With r2SCANh, we obtain for tetragonal ordered Hg0.2Zn0.8S0.2Te0.8 (space group #82) a calculated Eg of 1.9 eV.

Calculations on cubic MnFe3Au8Zn4 (space group #221) with GGA-PBEsol yield a calculated Eg of 0.0 eV.

With HSE06 hybrid DFT, we obtain for hexagonal FeCo3Ni3 (space group #176) a calculated Eg of 0.0 eV.

Calculations on triclinic ordered ZrIBr0.75Cl0.25 (space group #1) with DFT-LDA yield a calculated Eg of 0.3 eV.

With PBEsol+DMFT, we obtain for the (100) surface of tetragonal Ni6SiS2 (space group #107) (film thickness 3.5 Å) a calculated Eg of 0.0 eV.

As measured, SrSnO3 (perovskite, Pnma) has an optical gap of 4.06 eV. With DFT-LDA, we obtain for cubic SrSnO3 (space group #221) a calculated Eg of 1.3 eV.

With N12-SX, we obtain for orthorhombic ordered Cd0.5Zn0.5S (space group #31) a calculated Eg of 2.7 eV.

Calculations on a (110) film of Ta3NbMn2 (about 9 Å thick ({110} on the underlying cubic axes), with Co for the outermost Mn) with r2SCAN meta-GGA yield a calculated Eg of 0.0 eV.

Calculations on a (100)-cut slab of LaAg2Zn2 (thickness: approx. 8 Å, indexing: ordered cell, substitution: Hg for outermost Ag) with HISS yield a calculated Eg of 0.0 eV.

Calculations on orthorhombic CaPd2Sb (space group #62) with SCAN+rVV10 yield a calculated Eg of 0.0 eV.

Calculations on the (11-20) surface of rhombohedral IrF3 (space group #167) (film thickness 7.4 Å) with HSE06 hybrid DFT yield a calculated Eg of 2.0 eV.

With HSE06 hybrid DFT, we obtain for the (11-20) surface of trigonal TlCdCrCl6 (space group #149) (film thickness 6.5 Å) a calculated Eg of 3.0 eV.

Calculations on monoclinic TiPt2CuAl2 (space group #10) with HSEsol yield a calculated Eg of 0.0 eV.

Calculations on the (100) surface of tetragonal VCuAl (space group #129) (film thickness 7.6 Å) with DFT-LDA yield a calculated Eg of 0.0 eV.

With r2SCAN meta-GGA, we obtain for orthorhombic ordered MnGaAl0.5In0.5 (space group #38) a calculated Eg of 0.0 eV.

Calculations on the (110) surface of Zn2SnO4 (space group Cmmm) (4.8 Å film) with HSE06 hybrid DFT yield a calculated Eg of 3.3 eV.